DFT results

r2SCAN+D4 run on Cu2Al2STe3 (C2, monoclinic), P on the S site (P_S), 1 in 4 (remark: doubtful: it includes the strain energy of another functional's geometry) finished: energy of substitution = 1.5 eV
r2SCAN run on MgPb3Sn2S6 (P3m1, trigonal), P on the S site (P_S) (site 6 of 6), 1 in 18 (remark: doubtful: the cells may differ in a second way, such as a distortion that only some of them made, so their differences needn't come from the stated change) finished: energy of substitution = 2.0 eV
optB88-vdW run on Ru-Al compound Ru₂Al₃ (I4/mmm), Bi-on-Al substitution (next to 6 Al and 8 Ru), 1 in 15 (remark: doubtful: it includes the strain energy of another functional's geometry) finished: energy of substitution = 3.5 eV
PBEsol run on AuCuSn2 (P-1), As substituting for Sn (site 3 of 3), 1 in 12 finished: energy of substitution = 0.5 eV
HSE06 run on Ta2NbSiC4 (P3m1, trigonal), Ge on the C site (Ge_C) (next to 1 Nb and 3 Ta), 1 in 16 (remark: doubtful: it includes the strain energy of another functional's geometry) finished: energy of substitution = 2.6 eV
vdW-DF2 run on Ga6As5Sb (Pm, monoclinic), Al on the Ga site (Al_Ga) (site 2 of 6), 1 in 24 (remark: doubtful: it includes the strain energy of another functional's geometry) finished: energy of substitution = -0.7 eV
PBEsol run on La2IrPt3Ga4 (C222, orthorhombic), In on the Ga site (In_Ga) (site 3 of 3), 1 in 12 finished: energy of substitution = 1.0 eV
r2SCAN+rVV10 run on Ba3Au2Zn2P4 (P-3m1), Hg substituting for Zn, 1 in 8 finished: energy of substitution = 0.6 eV
HSE06 run on Au3Cu13 (Amm2, orthorhombic), Pt on the Au site (Pt_Au) (next to 2 Au and 10 Cu), 1 in 6 (remark: doubtful: it includes the strain energy of another functional's geometry) finished: energy of substitution = -0.5 eV
SevenNet-l3i5 (machine-learned potential) run on Hf5Te4 (I4/m, tetragonal), Ag on the Hf site (Ag_Hf) (13-fold site), 1 in 15 finished: energy of substitution = 1.2 eV
r2SCAN+D3(BJ)-ATM run on MgIn8 (I4/mmm, tetragonal), Sn on the Mg site (Sn_Mg), 1 in 4 (remark: doubtful) finished: energy of substitution = 0.3 eV
r2SCAN run on Au3CuIn2 (P4mm, tetragonal), Pb on the In site (Pb_In) (next to 6 Au and 4 Cu), 1 in 8 finished: energy of substitution = 0.7 eV
HSE06 run on ZrIr2Zn (Fm-3m, cubic), Au on the Ir site (Au_Ir), 1 in 16 finished: energy of substitution = 1.7 eV
r2SCAN+D3(BJ) run on strontium dialuminate (C2/c, monoclinic), Br on the O site (Br_O) (site 1 of 4), 1 in 28 finished: energy of substitution = 6.9 eV
SevenNet-0 (machine-learned potential) run on beta-Sr2SiO4 (P21/c), Be substituting for Si, 1 in 4 finished: energy of substitution = 5.7 eV
optPBE-vdW run on Mo3Ir (Pm-3n), Ga substituting for Mo, 1 in 24 finished: energy of substitution = 0.0 eV
r2SCAN run on V5As3 (C2/c, monoclinic), Ge on the As site (Ge_As) (next to 2 As and 8 V), 1 in 12 finished: energy of substitution = -0.2 eV
PBEsol run on Zr5Pb3P (P6_3/mcm, hexagonal), Se on the P site (Se_P), 1 in 4 finished: energy of substitution = 0.5 eV
vdW-DF3-opt2 run on rock-salt scandium monosulphide (Fm-3m, cubic), Cu on the Sc site (Cu_Sc), 1 in 16 (remark: doubtful: it includes the strain energy of another functional's geometry) finished: energy of substitution = 2.8 eV
LDA run on Pt2BiSe3 (R-3m), In substituting for Bi, 1 in 4 (remark: doubtful: it includes the strain energy of another functional's geometry) finished: energy of substitution = -0.5 eV
SCAN+rVV10 run on Ca3AsP2 (P-62m, hexagonal), Ga on the As site (Ga_As), 1 in 6 (remark: doubtful: it includes the strain energy of another functional's geometry) finished: energy of substitution = 2.1 eV
r2SCAN run on NiAgCu2In2 (P3m1, trigonal), Cd on the Ag site (Cd_Ag), 1 in 6 finished: energy of substitution = -0.1 eV
PBEsol run on Na2LiRhH6 (Fm-3m), Pb substituting for Li, 1 in 4 (remark: doubtful) finished: energy of substitution = 3.5 eV
r2SCAN-L run on Pd12CuIn3 (P4/mmm, tetragonal), Sn on the In site (Sn_In) (site 1 of 2), 1 in 6 (remark: doubtful: it includes the strain energy of another functional's geometry) finished: energy of substitution = -0.1 eV